Computed values

Task: estimate the HSE12s result for a (100)-oriented YPt$_{2}$Cu$_{2}$ surface (space group I4/mmm, tetragonal) (5.6 Å film).
Answer: calculated energy gap 0.00 eV

Q: What does HSE06 give for a (11-20)-oriented Ti$_{4}$SiC$_{2}$Sb surface (space group P-6m2, hexagonal) (6.2 Å film)?
A: The calculated energy gap is 0.00 eV.

Q: What does r2SCAN give for a (100)-oriented Ta$_{6}$CrRu surface (space group I4/mmm, tetragonal) (11.2 Å film)?
A: The calculated energy gap is 0.00 eV.

Task: estimate the PBEsol result for PuSbTe (space group P4/nmm, tetragonal).
Answer: calculated energy gap 0.00 eV

Q: What does HSE06 give for a (010) slab of HfAuN (about 10 Å thick (on the ordered crystal's own axes), with Cu for the outermost Au)?
A: The calculated energy gap is 0.00 eV.

Q: What does HSE12s give for ordered CdS$_{0.25}$Se$_{0.75}$ (space group C2/m, monoclinic)?
A: The calculated energy gap is 0.49 eV.

Task: estimate the HSE12s result for the (11-20) surface of Hf2TaC2N (space group P3m1) (9.6 Å film).
Answer: calculated energy gap 0.00 eV

Q: What does HSE06 give for the (001) surface of LiCdBO3 (space group P-1) (5.5 Å film)?
A: The calculated energy gap is 4.45 eV.

Task: estimate the PBEsol result for a (001)-oriented V$_{2}$MoGe$_{6}$ surface (space group C222, orthorhombic) (13.2 Å film).
Answer: calculated energy gap 0.00 eV

Q: What does optB88-vdW give for the (11-20) surface of theta-TaN (space group P-6m2) (5.9 Å film)?
A: The calculated energy gap is 0.00 eV.
When bulk TaN (ε, hexagonal, P-62m) is measured, the band gap is 0 eV (a metal, no gap).

Q: What does HISS give for the (11-20) surface of Cu2Sb3 (space group R-3c) (14.0 Å film)?
A: The calculated energy gap is 0.00 eV.

Q: What does HISS give for SrMnF$_{6}$ (space group R-3m, rhombohedral)?
A: The calculated energy gap is 6.25 eV.

Task: estimate the CAM-B3LYP result for Ca$_{2}$SiSe$_{4}$ (space group Cmmm, orthorhombic).
Answer: calculated energy gap 3.48 eV

Q: What does HSE06 give for LiLuRhSb (space group Imm2)?
A: The calculated energy gap is 0.90 eV.

Task: estimate the r²SCAN+SOC result for the (100) surface of Ag2ZnIn (space group I4/mmm) (6.2 Å film).
Answer: calculated energy gap 0.00 eV

Task: estimate the r²SCAN+D3(BJ) result for Y$_{2}$ScIn$_{2}$ (space group P4/mbm, tetragonal).
Answer: calculated energy gap 0.00 eV